Compound  Symmetry  Functional  Result
tetragonal AgPt₉Sc₂  P4/mmm, No. 123  r²SCAN  shortest Sc–Pt bond length 2.78 Å; NN Pt–Pt separation 2.80 Å; shortest Pt–Ag bond length 2.81 Å
hexagonal Ag₆Al₃La₂  P6̄2m, No. 189  r²SCAN  shortest Ag–Al bond length 2.61 Å; shortest La–Ag bond length 3.25 Å
triclinic C₁₄H₁₄Cu₂I₂N₄  P1̄, No. 2  r2SCAN+rVV10  shortest C–H bond length 1.08 Å; shortest C–N bond length 1.29 Å; NN C–C separation 1.38 Å; shortest Cu–N bond length 1.94 Å; shortest Cu–I bond length 2.72 Å
rhombohedral ordered SrSe₀.₅S₀.₅  R3m, No. 160  r2SCAN+rVV10  shortest Sr–S bond length 3.01 Å; shortest Sr–Se bond length 3.11 Å
monoclinic H₁₂Li₂Mg₅  C2/m, No. 12  r²SCAN  shortest Li–H bond length 1.85 Å; shortest Mg–H bond length 1.86 Å
monoclinic Cl₆CrCsPu  C2, No. 5  r2SCAN+U  shortest Cr–Cl bond length 2.40 Å; shortest Pu–Cl bond length 2.68 Å; shortest Cs–Cl bond length 3.49 Å
cubic BiK₂O₆Pu  Fm3̄m, No. 225  r2SCAN+U  shortest Pu–O bond length 2.01 Å; shortest Bi–O bond length 2.29 Å; shortest K–O bond length 3.04 Å
orthorhombic Al₅Rh₂Y  Immm, No. 71  r²SCAN  shortest Rh–Al bond length 2.39 Å; shortest Y–Rh bond length 3.17 Å
tetragonal In₅NbTi₄  P4/mmm, No. 123  r²SCAN  NN In–In separation 2.98 Å; NN Nb–Nb separation 2.98 Å; NN Ti–Ti separation 2.98 Å
Sc3Ru2Sn  P4/mmm  r²SCAN  shortest Sc–Ru bond length 2.74 Å; shortest Sc–Sn bond length 3.05 Å
tetragonal MgNiZn₂  I4/mmm, No. 139  r²SCAN  shortest Mg–Ni bond length 2.62 Å; NN Zn–Zn separation 2.62 Å
NaCa2AcS4  P2/m  r2SCAN+rVV10  shortest Ca–S bond length 2.83 Å; shortest Na–S bond length 2.91 Å; shortest Ac–S bond length 2.94 Å